Calculated properties

DFT (r2SCAN) gives a hydroxyl's H at interstitial H (charge +1) in amorphous Ga-Zn oxide (Ga:Zn = 1:1) (remark: such values missed their lab check, which had only other elements; a learned potential made the glass; some sites include a lasting rearrangement of the glass) a mean magnitude of the ²H quadrupolar coupling constant C_Q over the 9 sites whose O is bonded to 1 Ga and 2 Zn of 0.213 MHz and an average absolute quadrupolar coupling constant C_Q of H-2, 5 sites with its O bonded to 3 Zn of 0.269 MHz.
HSE06 on r2SCAN geometries gives an H on metal at an O vacancy holding one H (charge -1; with two electrons trapped on metals) in a-InGaZnO (In:Ga:Zn = 4:2:3) (remark: such values missed their lab check, which had only other elements; a learned potential made the glass; most sites may ionize in a larger cell; some sites include a lasting rearrangement of the glass; most sites are probably less stable than at charge +1) a mean magnitude of the ²H quadrupolar coupling constant C_Q over 23 sites of 0.061 MHz, a ²H quadrupole coupling e²qQ/h (C_Q), smallest magnitude among 23 sites of 0.027 MHz, a ²H quadrupole coupling e²qQ/h (C_Q), largest magnitude among 23 sites of 0.091 MHz, a ²H NQCC (C_Q) magnitude scatter (1σ, N = 23 sites) of 0.017 MHz, a ²H NQCC magnitude abs(C_Q), averaged over the 3 sites where it is bonded to 1 Ga of 0.077 MHz and an average of abs(C_Q) for hydrogen-2 over the 5 sites where it is bound to 1 Ga and 1 Zn of 0.065 MHz.
HSE06 on r2SCAN geometries predicts that an H on metal at interstitial H (charge -1) in amorphous In-Ga oxide (In:Ga = 1:1) (remark: such values missed their lab check, which had only other elements; a learned potential made the glass; some sites include a lasting rearrangement of the glass; most sites probably have a lower form) has a ²H NQCC magnitude abs(C_Q), averaged over the 7 sites where it is bonded to 2 In of 0.060 MHz and an average of abs(C_Q) for hydrogen-2 over the 14 sites where it is bound to 1 In and 1 Ga of 0.082 MHz.
DFT (r2SCAN) gives a hydroxyl's H at interstitial H (charge -1; with two electrons trapped on metals) in a-InGaZnO (In:Ga:Zn = 3:2:1) (remark: such values missed their lab check, which had only other elements; a learned potential made the glass; most sites may ionize in a larger cell; some sites aren't minima in HSE06; some sites include a lasting rearrangement of the glass; most sites are probably less stable than at charge +1) a mean magnitude of the ²H quadrupolar coupling constant C_Q over 32 sites of 0.237 MHz, a ²H quadrupole coupling e²qQ/h (C_Q), smallest magnitude among 32 sites of 0.139 MHz, a ²H quadrupole coupling e²qQ/h (C_Q), largest magnitude among 32 sites of 0.302 MHz, a ²H NQCC (C_Q) magnitude scatter (1σ, N = 32 sites) of 0.049 MHz, a mean magnitude of the ²H quadrupolar coupling constant C_Q over the 9 sites whose O is bonded to 2 In and 1 Ga of 0.219 MHz and a mean magnitude of the ²H quadrupolar coupling constant C_Q over the 3 sites whose O is bonded to 2 In and 1 Zn of 0.269 MHz.
LAK on r2SCAN geometries gives an H on metal at an O vacancy holding one H (charge -1; with two electrons trapped on metals) in a-InGaO (In:Ga = 2:1) (remark: such values missed their lab check, which had only other elements; a learned potential made the glass; most sites may ionize in a larger cell; some sites aren't minima in HSE06; some sites include a lasting rearrangement of the glass; most sites are probably less stable than at charge +1) a mean magnitude of the ²H quadrupolar coupling constant C_Q over 23 sites of 0.067 MHz, a ²H quadrupole coupling e²qQ/h (C_Q), smallest magnitude among 23 sites of 0.032 MHz, a ²H quadrupole coupling e²qQ/h (C_Q), largest magnitude among 23 sites of 0.098 MHz, a ²H NQCC (C_Q) magnitude scatter (1σ, N = 23 sites) of 0.020 MHz, a ²H NQCC magnitude abs(C_Q), averaged over the 8 sites where it is bonded to 2 In of 0.057 MHz and an average of abs(C_Q) for hydrogen-2 over the 11 sites where it is bound to 1 In and 1 Ga of 0.079 MHz.
DFT (r2SCAN) gives a hydroxyl's H at interstitial H (charge +1) in a-InGaZnO (In:Ga:Zn = 10:1:1) (remark: such values missed their lab check, which had only other elements; a learned potential made the glass; some sites aren't minima in HSE06; some sites include a lasting rearrangement of the glass) a mean magnitude of the ²H quadrupolar coupling constant C_Q over 28 sites of 0.238 MHz, a ²H quadrupole coupling e²qQ/h (C_Q), smallest magnitude among 28 sites of 0.113 MHz, a ²H quadrupole coupling e²qQ/h (C_Q), largest magnitude among 28 sites of 0.300 MHz, a ²H NQCC (C_Q) magnitude scatter (1σ, N = 28 sites) of 0.050 MHz, an average absolute quadrupolar coupling constant C_Q of H-2, 6 sites with its O bonded to 2 In of 0.265 MHz and a mean magnitude of the ²H quadrupolar coupling constant C_Q over the 7 sites whose O is bonded to 2 In and 1 Zn of 0.234 MHz.
HSE06 on r2SCAN geometries predicts that an H on metal at interstitial H (charge -1) in a-InGaZnO (In:Ga:Zn = 1:3:6) (remark: such values missed their lab check, which had only other elements; a learned potential made the glass; some sites include a lasting rearrangement of the glass; most sites probably have a lower form) has a ²H NQCC magnitude abs(C_Q), averaged over the 14 sites where it is bonded to 2 Zn of 0.057 MHz.
HSE06 on r2SCAN geometries predicts that a hydroxyl's H at interstitial H (charge +1) in amorphous InGaZnO4 (remark: such values missed their lab check, which had only other elements; a learned potential made the glass; some sites aren't minima in HSE06; some sites include a lasting rearrangement of the glass) has an average absolute quadrupolar coupling constant C_Q of H-2, 4 sites with its O bonded to 2 In of 0.253 MHz, a mean magnitude of the ²H quadrupolar coupling constant C_Q over the 7 sites whose O is bonded to 2 In and 1 Ga of 0.262 MHz and a mean magnitude of the ²H quadrupolar coupling constant C_Q over the 9 sites whose O is bonded to 1 In and 1 Ga of 0.194 MHz.
LAK on r2SCAN geometries gives a hydroxyl's H at interstitial H (charge -1; with two electrons trapped on metals) in a-InGaZnO (In:Ga:Zn = 1:1:2) (remark: such values missed their lab check, which had only other elements; a learned potential made the glass; most sites may ionize in a larger cell; some sites aren't minima in HSE06; most sites include a lasting rearrangement of the glass; most sites are probably less stable than at charge +1) a mean magnitude of the ²H quadrupolar coupling constant C_Q over 33 sites of 0.233 MHz, a ²H quadrupole coupling e²qQ/h (C_Q), smallest magnitude among 33 sites of 0.113 MHz, a ²H quadrupole coupling e²qQ/h (C_Q), largest magnitude among 33 sites of 0.304 MHz, a ²H NQCC (C_Q) magnitude scatter (1σ, N = 33 sites) of 0.052 MHz, a mean magnitude of the ²H quadrupolar coupling constant C_Q over the 3 sites whose O is bonded to 1 Ga and 1 Zn of 0.196 MHz and a mean magnitude of the ²H quadrupolar coupling constant C_Q over the 3 sites whose O is bonded to 2 In and 1 Ga of 0.195 MHz.
LAK on r2SCAN geometries gives an H on metal at an O vacancy holding two H (charge 0) in a-InZnO (In:Zn = 2:1) (remark: such values missed their lab check, which had only other elements; a learned potential made the glass; some sites aren't minima in HSE06; some sites include a lasting rearrangement of the glass) a mean magnitude of the ²H quadrupolar coupling constant C_Q over 16 sites of 0.058 MHz, a ²H quadrupole coupling e²qQ/h (C_Q), smallest magnitude among 16 sites of 0.036 MHz, a ²H quadrupole coupling e²qQ/h (C_Q), largest magnitude among 16 sites of 0.078 MHz, a ²H NQCC (C_Q) magnitude scatter (1σ, N = 16 sites) of 0.011 MHz, a ²H NQCC magnitude abs(C_Q), averaged over the 10 sites where it is bonded to 2 In of 0.055 MHz and an average of abs(C_Q) for hydrogen-2 over the 3 sites where it is bound to 1 In and 1 Zn of 0.066 MHz.
DFT (r2SCAN) gives an H on metal at interstitial H (charge -1) in a-InGaO (In:Ga = 1:2) (remark: such values missed their lab check, which had only other elements; a learned potential made the glass; some sites include a lasting rearrangement of the glass; most sites probably have a lower form) a ²H NQCC magnitude abs(C_Q), averaged over the 6 sites where it is bonded to 2 In of 0.060 MHz, an average of abs(C_Q) for hydrogen-2 over the 3 sites where it is bound to 2 In and 1 Ga of 0.042 MHz and an average of abs(C_Q) for hydrogen-2 over the 10 sites where it is bound to 1 In and 1 Ga of 0.059 MHz.
LAK on r2SCAN geometries predicts that an H on metal at interstitial H (charge -1) in a-InZnO (In:Zn = 1:1) (remark: such values missed their lab check, which had only other elements; a learned potential made the glass; some sites may ionize in a larger cell; some sites aren't minima in HSE06; some sites include a lasting rearrangement of the glass; most sites probably have a lower form) has an average of abs(C_Q) for hydrogen-2 over the 9 sites where it is bound to 1 In and 1 Zn of 0.069 MHz, an average of abs(C_Q) for hydrogen-2 over the 3 sites where it is bound to 1 In and 2 Zn of 0.051 MHz and a ²H NQCC magnitude abs(C_Q), averaged over the 5 sites where it is bonded to 2 Zn of 0.053 MHz.